Simulation summary

Task: estimate the PBEsol result for amorphous Ti54Al36O10 (melt-quenched) (remark: a learned potential made the glass).
Answer: D(E$_F$) 0.86 states/(eV atom)

Q: What does r2SCAN give for an In atom (with a share of the trapped electrons; neighbours O at 2.20, 2.28, 2.29, 2.30 and 2.47 Å; nearest metal Zn at 2.68 Å; 2.16 Å from the defect) at an O vacancy holding one H (charge -1; as H on metal; the missing O was bonded to 1 In and 3 Zn; nearest metals Zn at 1.9 Å, Zn at 2.0 Å, Zn at 2.1 Å, In at 2.2 Å and Zn at 3.1 Å) in amorphous In-Zn-O with In:Zn = 1:3 (remark: such values missed their lab check, which had only other elements; a learned potential made the glass; it may ionize in a larger cell; metals trap two of the electrons, and in HSE06 such forms are almost never as stable as charge +1)?
A: The quadrupole coupling constant C_Q of ¹¹⁵In is -241 MHz and the quadrupolar asymmetry parameter η$_Q$ is 0.55.

Task: estimate the LAK ΔSCF on r2SCAN geometries result for the nearest metal to an H on metal at interstitial H (charge -1) in In$_2$O$_3$ in the amorphous state (remark: not checked against measurements; a learned potential made the glass; some sites aren't minima in HSE06; some sites include a lasting rearrangement of the glass; most sites probably have a lower form).
Answer: In 3d binding energy shift scatter (1σ, 28 sites where the selected atom is In) 0.22 eV

Q: What does rev-vdW-DF2 with HSE06 band edges give for the Si$_{\mathrm{As}}$ defect in cubic Al4 As1 Sb3 (P-43m) (ordered alloy, chemical potentials referenced to the elemental phases) (remark: not checked against measurements)?
A: The formation energy for E$_F$ in the middle of the band gap is 1.37 eV and the most stable charge state with the Fermi level at midgap is -1 e.

Task: estimate the harmonic transition-state theory on rev-vdW-DF2 result for the reaction Ni(CO)4* → Ni(CO)3* + CO* on Ni/Si-terminated NiSi(111) precovered with 5.2 Cl per nm² (1.16 nm² cell) (remark: this method missed its lab check on clean surfaces' barriers; the barrier may be far too high, as the path may not begin at the reactant's lowest pose; the layer rearranges into a higher form than its reference, and a lower one may exist; the search may have missed a lower arrangement of the layer; the barrier may be far too high, as the top wasn't joined to the reactant; no saddle, as the path falls straight to the products; may be too fast, as any rise to the separated fragments isn't counted).
Answer: log10 of the probability of reaction per impinging gas molecule at 300 °C, provided the layer does not block it -10.0

Q: What does r2SCAN give for a Ga atom (bonded to 5 O; 2.98 Å from the defect) at interstitial H (charge +1; as a hydroxyl; nearest metals Ga at 2.3 Å, Ga at 2.5 Å, Ga at 2.6 Å, In at 2.8 Å and In at 2.9 Å) in amorphous In-Ga oxide (In:Ga = 1:2) (remark: not checked against measurements; a learned potential made the glass; without the cell's charged background, about 0.2 eV higher per unit of positive charge; with the core hole its sign may differ)?
A: The ΔE$_B$(Ga 1s, initial state) with respect to the pristine-film Ga average is 0.01 eV and the initial-state ΔBE(Ga 1s) vs. the same atom without the defect is 0.10 eV.

Q: What does ωB97M-V//ωB97X-D3(BJ) give for the gas-phase reaction SiH$_3$OCH$_3$ + H$_2$ → SiH$_4$ + CH$_3$OH (remark: this method missed its lab check on activation energies)?
A: The enthalpy barrier at 298 K with respect to the free reactants on the singlet potential energy surface is 211.4 kJ/mol.

Task: estimate the LAK on r2SCAN geometries result for an In atom (bonded to 6 O at 2.08 to 2.54 Å) in amorphous 2:3:1 indium-gallium-zinc oxide (quenched structure 7, no defects) (remark: such values missed their lab check, which had only other elements; a learned potential made the glass).
Answer: quadrupole coupling constant C_Q of ¹¹⁵In 287 MHz

Task: estimate the r2SCAN result for wurtzite Al0.67Sc0.33N with Zn on 8.33% of the cation sites and Ti on 8.33% of the cation sites (stress-free, one quasi-random Al24Sc16Ti4Zn4N48 cell, uniform polarization reversal through the layered hexagonal structure) (remark: not checked against measurements).
Answer: activation barrier for ferroelectric switching 56.4 meV per formula unit, energy of the switched state referenced to the as-built state, dopants staying on the same sites 10.8 meV per formula unit and P$_{sp}$ (half the switching charge along c) 104.2 μC cm⁻²

Q: What does HSE06 on r2SCAN geometries give for oxygen-doped Si$_3$Ge (P-4m2) containing 7.5×10²⁰ cm⁻³ of substitutional O_Ge (6.25% of that sublattice) (ordered alloy, periodic array of neutral dopants, at the undoped r2SCAN lattice, site symmetry mm2, no spin-orbit coupling) (remark: not checked against measurements)?
A: The doping shift ΔE$_v$ of the lowest-energy component of the split VB edge is -0.178 eV, the spectral weight of the lowest sublevel of the split valence band edge is 76 %, the doping-induced shift of the second-lowest VBM-derived level is 0.929 eV and the spectral weight w of the second-lowest-lying state split from the VB edge is 15 %.

Q: What does HSE06 give for Hg on Al's site in α-Al2O3 (R-3c) (charge +1, spin 1, about C3 symmetry, nucleus: Hg with 6 O at 2.06 to 2.17 Å, part of the defect and with the most spin)?
A: The Voronoi atomic spin population ρ is 0.423 electrons, the s-orbital spin population in the atom's PAW sphere is -0.044 electrons, the N$_p$↑ − N$_p$↓ in the atom's PAW sphere is -0.041 electrons and the integrated d spin density inside the atomic PAW sphere is 0.474 electrons.

Q: What does DD-PBE0 on HSE06 geometries give for Mn on B's site in BN (F-43m) (charge -1, spin 5/2, about Td symmetry, nucleus: B with 4 N at 1.50 to 1.59 Å, 2.6 Å from the atom with the most spin, mean of 12 alike)?
A: The ¹¹B isotropic HFCC is 2.25 MHz, the dipolar hyperfine coupling T of ¹¹B (A∥ = a$_{iso}$ + 2T) is 1.26 MHz, the ¹¹B quadrupolar coupling constant C$_Q$ is -0.58 MHz and the Voronoi atomic spin population ρ is 0.019 electrons.

Q: What does PBEsol give for a cluster of 4 palladium atoms on a silanized, (101)-oriented α-cristobalite SiO$_2$ substrate with 2.4 trimethylsilyloxy and 2.4 OH groups per square nanometre (adsorbed without reacting with the surface) (remark: the same calculation in r2SCAN+rVV10 missed its lab check; may include a change of the surface itself; an atom lies within the surface; the flat form isn't level)?
A: The energy of the heaped or upright form relative to the flat-lying form is -0.30 eV.

Task: estimate the HSE06 on r2SCAN+rVV10 geometries result for polar orthorhombic HfO$_2$ (space group Pca2_1) with 3.12% of the cations replaced by Ca and 3.12% by W (fully relaxed at zero stress, one Hf$_{30}$CaWO$_{64}$ special quasirandom structure, uniform switching path that exchanges the polar and spacer layers) (remark: another path to the same state is lower).
Answer: calculated band gap (at the transition state) 4.37 eV

Q: What does ωB97M-V/SMD//B3LYP-D4 give for Zr-O bond breaking by H2O in the water-solvated Zr(OH)$_3$-OZr(OH)$_3$ cluster model of ZrO$_2$ (+6 explicit H2O, pure H2O, hydrolysis) (remark: this method missed its lab check; includes the metal's uptake of water; the metal may hold too few waters; forms with a further bridge, which can be much lower, were left out)?
A: The Gibbs free energy of association of the separated reactants into the reactant complex at 25 °C is -101.1 kJ/mol, the transition-state Gibbs energy with respect to the separated reactants (Zr–O scission, 25 °C) is -54.9 kJ/mol and the product-complex free energy at 25 °C, referenced to the free reactants is -73.6 kJ/mol.

Task: estimate the HSE06 ΔSCF result for a Si atom (bonded to 4 O at 1.60 to 1.65 Å; 3.0 Å from the defect's centre; 1.0 Å into the amorphous SiO2 from the interface) at an O vacancy with 2 La in place of Hf and Zr beside it (charge 0; 0.8 Å into the orthorhombic Hf0.5Zr0.5O2 from the interface) in a stack of o-Hf$_{0.5}$Zr$_{0.5}$O$_2$(100) on a-SiO$_2$ (remark: atoms' shifts narrowly missed their lab check; one small model of the interface; the alloy is an ordered stand-in; includes a wider rearrangement of the stack; atoms move off their sites; the frozen core made Si's shifts 12% too large in test molecules).
Answer: ΔBE (Si 2p, same atom, with defect minus without) 0.60 eV

Q: What does HSE06 on r2SCAN geometries give for BP (space group F-43m) doped with 6.7×10²⁰ cm⁻³ Si occupying 1.56% of the B sublattice (periodically repeated neutral dopants, lattice constants fixed at the undoped r2SCAN values, no SOC) (remark: this method missed its lab check)?
A: The calculated energy gap change of the dopant-free host with an equal number of excess electrons in a homogeneous neutralizing background is -0.021 eV, the optical effective mass of the undoped host with the same number of electrons added in a jellium background is 0.368 mₑ and the unscreened free-carrier plasma energy of the undoped crystal with as many electrons and a uniform neutralising background is 1.58 eV.

Q: What does rev-vdW-DF2 give for the step from cyclo[C(CH$_3$)CH(O)CHCCH]* and O* (initial state) to cyclo[C(CH$_3$)CCCHCH(O)]* and OH* (final state) on the Ir(100) facet (remark: not checked against measurements)?
A: The energy of reaction with all species adsorbed separately is -0.12 eV.

Q: What does RPBE ΔSCF on r2SCAN+rVV10 geometries give for an O atom (bonded to C, and to Cu of the surface) of intact adsorbed acetic acid on clean (100) surface of copper (surface coverage 0.99 nm⁻²)?
A: The BE(O 1s) relative to the Fermi edge with single-line experimental calibration is 532.21 eV.

Q: What does PBEsol give for perovskite BaTiO3 with 1 La for Ba and 1 Na for Ba in 8 formula units (lowest arrangement found, stress-free, space group Cm, pseudocubic axes a ≤ b ≤ c) (remark: the same calculation in r2SCAN+rVV10 missed its lab check; the cell is polar, so this may be a frozen ferroelectric's response)?
A: The polar soft-mode frequency ω$_{SM}$ along a is 75 cm^-1, the soft phonon frequency for polarization along b is 79 cm^-1, the soft-mode wavenumber along c is 79 cm^-1, the soft-mode fraction of the ionic dielectric constant along a is 0.16, the soft-mode fraction of the ionic dielectric tensor component ε$_{ion}$,bb is 0.16 and the fractional soft-mode contribution to ε$_{ion}$ along c is 0.16.

Task: estimate the r2SCAN ΔSCF on r2SCAN+rVV10 geometries result for a C atom (in CH2AlCl; bonded to 2 H and Al, and to C of the surface) of reacted AlMe2Cl (split into CH2AlCl (on C), CH3 (on C) and H (on C)) on symmetrically dimerized bare diamond(100)(2×1) surface (surface coverage 0.99 nm⁻²) (remark: not checked against measurements; other products may be lower).
Answer: shift in C 1s binding energy from that of C bonded to 3 H and Al in gas-phase dimethylaluminum chloride (DMAC) -0.60 eV, initial-state C 1s core-level binding-energy shift (reference: C bonded to 3 H and Al in gaseous AlMe2Cl) 1.28 eV and final-state relaxation contribution to the C 1s BE shift with respect to the C atom bonded to 3 H and Al in the gas-phase dimethylaluminum chloride molecule -1.88 eV

Task: estimate the r2SCAN+rVV10 on r2SCAN geometries result for an extra Ni atom in amorphous SiO2 with one OH group to six Si (charge +1, Fermi level at mid-gap, mean over cells' lowest sites) (remark: not checked against measurements; the glass is a bond-switching model).
Answer: insertion energy relative to bulk Ni 1.96 eV and solution energy relative to a free nickel atom -2.89 eV

Task: estimate the r2SCAN result for a Zn atom (neighbours O at 1.86, 1.96, 1.97 and 2.11 Å; nearest metal Zn at 2.68 Å; 3.55 Å from the defect) at interstitial H (charge +1; as a hydroxyl; nearest metals Ga at 2.3 Å, In at 2.6 Å, Ga at 2.8 Å, Ga at 2.8 Å and Ga at 2.9 Å) in amorphous 1:2:1 indium-gallium-zinc oxide (remark: not checked against measurements; a learned potential made the glass; without the cell's charged background, about 0.2 eV higher per unit of positive charge; with the core hole its sign may differ).
Answer: ΔE$_B$(Zn 1s, initial state) with respect to the pristine-film Zn average 0.49 eV and initial-state ΔBE(Zn 1s) vs. the same atom without the defect 0.61 eV

Q: What does r2SCAN give for wurtzite CdSe (P63mc) with Al on 6.25% of the Cd sites (1.1×10²¹ cm⁻³) (periodic array of neutral dopants, at the undoped r2SCAN+rVV10 lattice, no spin-orbit coupling) (remark: not checked against measurements)?
A: The Fermi energy measured from the bottom of the conduction band for rigid filling of the undoped host bands with as many electrons is 1.498 eV and the rigid-band DOS at E$_F$ of the host at the same n-type carrier concentration is 2.2e+21 per eV per cm³.

Task: estimate the binary-encounter-Bethe (BEB) theory on G0W0 levels//ωB97X-D3(BJ) result for gaseous Ta(NtBu)(NEtMe)3 (name: (tert-butylimido)tris(ethylmethylamido)tantalum (TBTEMT)) (remark: not checked against measurements).
Answer: total electron impact ionisation cross-section at 8 eV 0.0803 Å², total electron impact ionisation cross-section at 10 eV 1.59 Å², total electron impact ionisation cross-section at 12 eV 3.59 Å², total electron impact ionisation cross-section at 15 eV 9.39 Å², total electron impact ionisation cross-section at 20 eV 21.9 Å² and total electron impact ionisation cross-section at 30 eV 39.4 Å²

Task: estimate the ωB97X-D3(BJ) result for the gas-phase reaction HfCl$_4$ + CH$_3$SH → Hf(CH$_3$S)Cl$_3$ + HCl.
Answer: activation entropy at 298 K and 1 bar relative to the separated reactants on the singlet surface -150.2 J/(mol K) and change in zero-point energy on going from the free reactants to the singlet transition state -3.6 kJ/mol

Task: estimate the RPBE//rev-vdW-DF2 result for the reaction H2* + Cl* → HCl* + H* on Ni-terminated δ-Ni2Si(100) (axes b < a < c) precovered with 5.7 Cl per nm² (supercell area of 1.05 nm²) (remark: not checked against measurements; an adsorbed state may be short-lived).
Answer: energy of reaction with all species adsorbed separately 0.30 eV

Q: What does rev-vdW-DF2 give for As in place of one Ta atom 3.7 Å below the N-terminated ε-TaN(10-11) surface (remark: this method missed its lab check on pure metals; metastable, as a structure with a displaced host atom lies lower)?
A: The formation energy of substitutional As at the Ta site relative to AsH$_3$(g) − 3/2 H$_2$(g) and Ta(s) is 4.96 eV.

Task: estimate the r2SCAN result for ZnSe (F-43m) with Na on 3.12% of the Zn sites (6.9×10²⁰ cm⁻³) (periodic array of neutral dopants, at the undoped r2SCAN lattice, no spin-orbit coupling) (remark: the same calculation in HSE06 missed its lab check).
Answer: increase in the optical gap ΔE$_g$,opt 0.283 eV, optical effective mass of holes m*$_{opt}$ 0.779 mₑ and Drude plasma frequency 1.10 eV

Task: estimate the PBE0-D3(BJ)/SMD//B3LYP-D4 with no outer waters result for the aqueous conversion of [Zn(C2H3O2)3(H2O)3]⁻ (octahedral, singlet, ligand bound by 3 carboxyl O) to [Zn(C2H3O2)3]⁻ (octahedral, singlet, ligand bound by 6 carboxyl O) (balanced by liquid water; ligand, in any protonation state: acetate) (remark: not checked against measurements).
Answer: standard-state Gibbs free energy change (25 °C) -15.3 kJ/mol

Task: estimate the rev-vdW-DF2 with HSE06 band edges result for the Te$_{\mathrm{As}}$ defect in tetragonal Al2 As1 Sb1 (P-4m2) (ordered alloy, chemical potentials referenced to the elemental phases) (remark: not checked against measurements).
Answer: formation energy for E$_F$ in the middle of the band gap 0.33 eV and most stable charge state with the Fermi level at midgap 1 e

Task: estimate the dielectric-dependent r2SCAN hybrid on r2SCAN geometries result for Ti substituting for Ge at the 30° Shockley partial in cubic Ge (Fd-3m) (Burgers vector 1/6⟨112⟩, line along ⟨110⟩, glide plane (111), core structure: glide set, with its core atoms paired along the line, one defect per 16.1 Å of line) (remark: the same calculation in r2SCAN missed its lab check in Si; an electronic state is unsure).
Answer: dislocation binding energy with the Fermi level at the middle of the band gap, positive if attractive, defect charge -1 in the bulk and 0 at the dislocation core 0.93 eV